DFT results

clean Si(100)-p(2×2) with buckled dimers, surface Si atom (bonded to 3 Si, and to In of the adsorbate; 0.2 Å below the adsorbate-free surface's top heavy atom; one of 2 alike) beside intact adsorbed InCl3, coverage 0.85 per nm² by PBEsol ΔSCF on r2SCAN+rVV10 geometries (remark: its lab check passed, but had no case like this; partly dissociated, with a bond stretched by over 18%; at best metastable, as a reacted form is lower) => Si 2p3/2 core-electron binding energy (CEBE) from the adsorbate-free substrate's vacuum level on a scale anchored to one measured line 104.26 eV, Si 2p3/2 relative binding energy (substrate line set to zero) -0.08 eV